Calculated properties

Task: estimate the PBEsol + SOC result for Sc4AsTe3 in Cmmm.
Answer: intraband plasma frequency Ω_p 3.1 eV, root-mean-square Fermi velocity 0.40 ×10⁶ m/s, sum of the spin-up and spin-down DOS at the Fermi energy 0.55 per eV per atom, EPC constant λ 0.31, electron–phonon transport coupling constant λ_tr 0.35 and phonon energy ħω where cumulative λ_tr(ω) reaches λ_tr/2 15 meV

Q: What does r²SCAN give for YPdZn intermetallic in Pnma?
A: The intraband plasma frequency Ω_p is 4.1 eV, the root-mean-square Fermi velocity is 0.51 ×10⁶ m/s, the sum of the spin-up and spin-down DOS at the Fermi energy is 0.47 per eV per atom, the EPC constant λ is 0.38, the electron–phonon transport coupling constant λ_tr is 0.39 and the phonon energy ħω where cumulative λ_tr(ω) reaches λ_tr/2 is 12 meV.